compound	case	method	sum of the atomic-sphere magnetic moments of the departing fragment at 10.3 fs [μ_B]	sum of the atomic-sphere magnetic moments of the departing fragment at 20.8 fs [μ_B]	sum of the atomic-sphere magnetic moments of the departing fragment at 32.8 fs [μ_B]	sum of the atomic-sphere magnetic moments of the departing fragment at 44.8 fs [μ_B]	sum of the atomic-sphere magnetic moments of the departing fragment at 61.3 fs [μ_B]	sum of the atomic-sphere magnetic moments of the departing fragment at 81.92 fs [μ_B]
initially bare monoclinic HfO2(-111), then modified (added HF: 0.8 per nm²)	recoil ejection of Hf from the surface, kick along the outward normal to the Hf atom, which has 6 Hf-O and 1 Hf-F bonds to the surface and lies 1.71 Å below the highest atom, 1.31 nm² cell at 0 K, one trajectory after a recoil of 25.3 eV, the departing fragment being the kicked atoms with any ligands that hung on them, less any that have broken away	r²SCAN molecular dynamics	0.00	0.00	0.00	0.00	0.00	0.00